Within r2SCAN+rVV10, the etch step SF6(g) → 2 F (each on 1 Al) + SF4 (on 1 Ni), where the SF4 is held only through its F, with no bond from its S to the surface (SF6 breaking its S-F bond) on bare NiAl(110) (0.92 nm² cell) (remark: a structure isn't fully relaxed) is found to have a F-S distance at the transition state (a bond that the reaction breaks) of 1.84 Å and a lower bound on the transition state's imaginary frequency of 383 cm-1.
Within r2SCAN+rVV10, the etch step SF6(g) → 3 F (each on 1 Ir) + SF3 (near the surface, with no covalent bond to it), where the SF3 is held as a cation (SF6 breaking its S-F bond) on bare Ir(111) (1.02 nm² cell) (remark: a structure isn't fully relaxed) is found to have a F-S distance at the transition state (a bond that the reaction breaks) of 1.84 Å and a lower bound on the transition state's imaginary frequency of 410 cm-1.